Te₀.₃₇S₀.₃₃Ge₀.₃ glass / r²SCAN+rVV10 (remark: a learned potential made the glass) / material density 4.247 g/cc / Young's modulus of elasticity 20.6 GPa / average coordination number 2.62 / average bond length d_avg 2.454 Å / formation energy -0.109 eV per atom
silicon aluminum oxynitride glass (Al/(Si+Al) = 0.3, N/(N+O) = 0.26) / r²SCAN+rVV10 (remark: a learned potential made the glass) / material density 2.728 g/cc / Young's modulus of elasticity 128 GPa / average coordination number of the cations 4.06 / average bond length d_avg 1.710 Å / formation energy -2.45 eV per atom
Al₀.₇₂Pb₀.₂₈O₁.₃₆ glass / r²SCAN+rVV10 (remark: a learned potential made the glass) / material density 4.918 g/cc / Young's modulus of elasticity 77.0 GPa / average coordination number of the cations 4.43 / average bond length d_avg 2.012 Å / formation energy -2.75 eV per atom
Pb₀.₅Bi₀.₁₅Si₀.₁Te₀.₂₅O₁.₄₃ glass / r²SCAN+rVV10 (remark: a learned potential made the glass) / material density 7.094 g/cc / Young's modulus of elasticity 29.0 GPa / average coordination number of the cations 4.41 / average bond length d_avg 2.220 Å / formation energy -1.45 eV per atom
Al₀.₃₈Hf₀.₃₈Ta₀.₂₄O₁.₉₃ glass / r²SCAN+rVV10 (remark: a learned potential made the glass) / material density 7.325 g/cc / Young's modulus of elasticity 143 GPa / average coordination number of the cations 5.68 / average bond length d_avg 1.992 Å / formation energy -3.36 eV per atom
Se₀.₅₁Sb₀.₄P₀.₀₉ glass / r²SCAN+rVV10 (remark: a learned potential made the glass) / material density 5.090 g/cc / Young's modulus of elasticity 20.7 GPa / average coordination number 2.61 / average bond length d_avg 2.619 Å / formation energy -0.130 eV per atom
Zr₀.₅Bi₀.₃₉Nb₀.₁₁O₁.₈₆ glass / r²SCAN+rVV10 (remark: a learned potential made the glass) / material density 6.735 g/cc / Young's modulus of elasticity 87.1 GPa / average coordination number of the cations 5.95 / average bond length d_avg 2.172 Å / formation energy -2.75 eV per atom
Si₀.₅B₀.₄₄K₀.₀₆O₁.₆₉ glass / r²SCAN+rVV10 (remark: a learned potential made the glass) / material density 2.095 g/cc / Young's modulus of elasticity 36.3 GPa / average coordination number of the cations 3.81 / average bond length d_avg 1.696 Å / formation energy -2.76 eV per atom
S₀.₃₉Ge₀.₂₅Sb₀.₂Te₀.₁₆ glass / r²SCAN+rVV10 (remark: a learned potential made the glass) / material density 4.377 g/cc / Young's modulus of elasticity 23.5 GPa / average coordination number 2.76 / average bond length d_avg 2.507 Å / formation energy -0.131 eV per atom
Se₀.₆₃As₀.₂Ge₀.₁₇ glass / r²SCAN+rVV10 (remark: a learned potential made the glass) / material density 4.242 g/cc / Young's modulus of elasticity 15.0 GPa / average coordination number 2.54 / average bond length d_avg 2.404 Å / formation energy -0.121 eV per atom
Se₀.₆₆₅Ge₀.₁₈₅Si₀.₁₅ glass / a learned potential / mass density ρm 3.504 g/cc / atomic density (N) 30.07 atoms/nm³ / average coordination number 2.668
glassy Zr₀.₆₉Ca₀.₁₉B₀.₀₇P₀.₀₅ / r2SCAN (remark: a learned potential made the glass) / material density 4.962 g/cc / average coordination number 11.9 / average bond length d_avg 3.226 Å / formation energy -0.00202 eV per atom
Se₀.₅₂Sb₀.₂₈Te₀.₂ glass / r²SCAN+rVV10 (remark: a learned potential made the glass) / material density 5.340 g/cc / Young's modulus of elasticity 19.9 GPa / average bond length d_avg 2.678 Å / formation energy -0.0897 eV per atom
B₀.₃₇Si₀.₃₂Y₀.₃₁O₁.₆₆ glass / r²SCAN+rVV10 (remark: a learned potential made the glass) / material density 3.336 g/cc / Young's modulus of elasticity 73.6 GPa / average coordination number of the cations 4.50 / average bond length d_avg 1.884 Å / formation energy -3.11 eV per atom
amorphous Ga26Ge12Se62 / r²SCAN+rVV10 (remark: a learned potential made the glass) / material density 4.550 g/cc / Young's modulus of elasticity 26.9 GPa / average coordination number 3.00 / average bond length d_avg 2.422 Å / formation energy -0.447 eV per atom
lanthanum zirconium oxynitride glass (Zr/(La+Zr) = 0.4, N/(N+O) = 0.05) / r²SCAN+rVV10 (remark: a learned potential made the glass) / material density 5.906 g/cc / Young's modulus of elasticity 93.0 GPa / average coordination number of the cations 6.36 / average bond length d_avg 2.347 Å / formation energy -3.58 eV per atom
glassy Fe₀.₇₅Co₀.₁₅P₀.₁ / r2SCAN (remark: a learned potential made the glass) / material density 7.555 g/cc / average coordination number 12.6 / average bond length d_avg 2.568 Å / formation energy -0.0177 eV per atom
Hf₀.₅Si₀.₂₃Lu₀.₁₆Al₀.₁₁O₁.₈₆ glass / r²SCAN+rVV10 (remark: a learned potential made the glass) / material density 7.004 g/cc / Young's modulus of elasticity 113 GPa / average coordination number of the cations 5.50 / average bond length d_avg 2.019 Å / formation energy -3.48 eV per atom
Te₀.₅₅Ge₀.₂₅S₀.₂ glass / r²SCAN+rVV10 (remark: a learned potential made the glass) / material density 4.791 g/cc / Young's modulus of elasticity 19.0 GPa / average coordination number 2.57 / average bond length d_avg 2.553 Å / formation energy -0.0368 eV per atom
amorphous Ni63W20B17 / r2SCAN (remark: a learned potential made the glass) / material density 11.62 g/cc / average coordination number 11.9 / average bond length d_avg 2.472 Å / formation energy 0.00317 eV per atom
Hf₀.₆₆Al₀.₁₉Zr₀.₁₅O₁.₉ glass / r²SCAN+rVV10 (remark: a learned potential made the glass) / material density 7.886 g/cc / Young's modulus of elasticity 151 GPa / average coordination number of the cations 6.09 / average bond length d_avg 2.066 Å / formation energy -3.63 eV per atom
amorphous Ge36Sn9Se55 / r²SCAN+rVV10 (remark: a learned potential made the glass) / material density 4.804 g/cc / Young's modulus of elasticity 23.2 GPa / average coordination number 2.88 / average bond length d_avg 2.517 Å / formation energy -0.197 eV per atom
W-B-Ti glass (40 at.% B and 10 at.% Ti, balance W) / r2SCAN (remark: a learned potential made the glass) / material density 13.79 g/cc / average coordination number 11.3 / average bond length d_avg 2.581 Å / formation energy -0.0709 eV per atom
Se₀.₇Sb₀.₂₅Ge₀.₀₅ glass / r²SCAN+rVV10 (remark: a learned potential made the glass) / material density 4.905 g/cc / Young's modulus of elasticity 18.5 GPa / average bond length d_avg 2.557 Å / formation energy -0.121 eV per atom